Computed values

At the SCAN level, AlGa$_2$In$_2$As$_5$ (space group R3m) (ε$_{biax}$ = +3% in the (0001) plane) (remark: doubtful: the gap is so narrow that the bands may be crossed or inverted) shows a calculated band gap of 0.10 eV. At the DFT (PBEsol) level, Ti$_3$HfN$_4$ (space group Cmmm) (under +2.25% shear between [100] and [010]) shows a density of states within about 0.2 eV of the Fermi level of 0.398 states/eV per atom, an energy relative to the unstrained cell of 2.477 meV/atom and a shear stress of 3.521 GPa. According to DFT (PBE), B2 cobalt aluminide (space group Pm$\bar{3}$m) (+1% biaxial strain in (001), no Poisson relaxation) has a mean distance to the nearest neighbour of 2.486 Å, a shortest distance from Co to its first shell of neighbours of 2.486 Å and a longest distance from Co to its first shell of neighbours of 2.486 Å. At the DFT (r2SCAN) level, Ba2FeNbO6 (space group P4/mmm) (started as Amm2) shows a formation energy of -2.82 eV per atom. At the DFT (PBE) level, Nb$_2$LiNaO$_6$ (space group R32) shows a volume of 11.5 Å³ per atom. At the PBE+SOC level, platinum (space group Fm$\bar{3}$m) (ε$_{biax}$ = -1.2% in the (111) plane) shows a density of states at the Fermi level of 1.555 states/eV per atom and a mean Fermi velocity of 4.096 10⁵ m/s. According to DFT (PBEsol), Zr$_2$PbBaO$_6$ (space group P4/mmm) has a calculated smallest direct gap of 3.436 eV. According to DFT (r2SCAN), Al$_5$P$_4$As (space group I$\bar{4}$) (-3% biaxial strain in (001), no Poisson relaxation) has a calculated smallest direct gap of 2.058 eV. According to DFT (PBE), selenium (space group C2/m) (at 4.5 gigapascals) has a mean Fermi velocity of 5.686 10⁵ m/s. At the GFN1-xTB (tight binding) level, Sn (space group Imma) (-1.5% biaxial strain in the (001) plane) (remark: doubtful) shows an energy relative to the unstrained cell of 8.684 meV/atom and a mean in-plane stress, positive in tension of -4.378 GPa. At the DFT (PBEsol) level, Pb2SnRuO6 (space group P4/mmm) (at 12 GPa) shows a lattice constant a of 5.605 Å, a lattice constant c of 3.850 Å, a density of 10.03 g/cm³, a mean distance to the nearest neighbour of 2.103 Å and a mean distance from the Ru site to its 6 nearest neighbours of 1.943 Å. According to DFT (PBEsol), NiPtSi (space group I$\bar{4}$m2) has a density of states within about 0.2 eV of the Fermi level of 0.507 states/eV per atom and a mean Fermi velocity of 5.688 10⁵ m/s. According to DFT-LDA, Ta$_3$NbSi$_4$ (space group Pmmm) (at 10 gigapascals) has a calculated band gap of 0.00 eV. According to SCAN, Co$_4$HfSc (space group F$\bar{4}$3m) has a volume of 12.8 Å³ per atom. According to PET-MAD-S 1.6 (machine-learned potential), Bi$_2$GaIn (space group R3m) (+1.6% biaxial strain in (0001), no Poisson relaxation) has an energy relative to the unstrained cell of 4.884 meV/atom and a mean in-plane stress, positive in tension of 1.339 GPa. According to non-SCC DFTB (tight binding), stishovite (silica) (space group P4$_2$/mnm) has an energy relative to the P3221 structure of 164.2 meV/atom. At the PBE+U level, Ni$_2$K$_2$CsO$_4$ (space group Cmcm) shows a formation energy of -1.28 eV per atom. At the DFT (PBEsol) level, Rb2Pd3S4 (space group Fmmm) shows a density of 4.709 g/cm³, a mean distance to the nearest neighbour of 2.600 Å, a lattice constant a of 6.232 Å, a lattice constant b of 10.54 Å, a lattice constant c of 13.28 Å and a mean distance from the Pd site to its 4 nearest neighbours of 2.342 Å. According to DFT (r2SCAN), NaLi2CuTiSe4 (space group P-42m) (remark: doubtful: it includes the strain energy of another functional's geometry) has a formation energy of -1.20 eV per atom. According to PET-OMat-S (machine-learned potential), WReSTe3 (space group P3m1) (remark: doubtful: it includes the strain energy of another functional's geometry) has a formation energy of -0.03 eV per atom. At the DFT (PBEsol) level, NbHfCSi (space group R3m) shows a density of 8.912 g/cm³, a mean distance to the nearest neighbour of 2.336 Å, a lattice constant a of 3.176 Å, a lattice constant c of 19.93 Å and a mean distance from the Hf site to its 3 nearest neighbours of 2.225 Å. According to optB88-vdW, SrCaRu2O6 (space group I-42m) has a volume of 12.0 Å³ per atom. At the hybrid DFT (HSE06) level, Mo$_2$F$_5$ (space group C2/c) (at the lattice parameters of Cr$_2$F$_5$) shows a largest spin moment on one atom of 2.092 μB. According to PET-OMat-S (machine-learned potential), CoRhAsBi (space group P3m1) has a bulk modulus of 122 GPa. At the TPSS level, PtFeB$_2$ (space group Pmc2$_1$) (at the lattice parameters of FeNiB$_2$) (remark: doubtful: the average over energy may be far from the value at the Fermi level itself, and can even change the other way) shows a density of states within about 0.2 eV of the Fermi level of 0.237 states/eV per atom. At the DFT (PBEsol) level, SiGe (space group P3m1) (ε$_{biax}$ = -3% in the (11$\bar{2}$0) plane) shows a volume of 20.6 Å³ per atom. At the DFT-LDA level, GaMnSe$_2$Br (space group P2/m) (remark: not the ground state) shows a density of states within about 0.2 eV of the Fermi level of 0.311 states/eV per atom, a spin polarisation near the Fermi level of 17.57 % and a largest spin moment on one atom of 4.199 μB. At the PET-OMAD-S (machine-learned potential) level, a two-dimensional (2D) nanosheet of cadmium bromide shows a mean in-plane Young's modulus of the sheet of 23.81 N/m. At the LAK level, cubic perovskite potassium niobate (ε$_{biax}$ = -1% in the (001) plane) shows a calculated band gap of 2.05 eV. According to PET-OMat-S (machine-learned potential), Co$_5$Ir$_3$ (space group Cmm2) has a bulk modulus of 166 GPa. According to AM05, L12-ordered AgCu$_3$ (ε$_{biax}$ = -2% in the (001) plane) (remark: without LO-TO splitting) has a highest zone-center phonon of 260 cm⁻¹. At the GFN1-xTB (tight binding) level, Al2AsP (space group R3m) (+0.5% biaxial strain in the (11-20) plane) shows a volume of 21.6 Å³ per atom.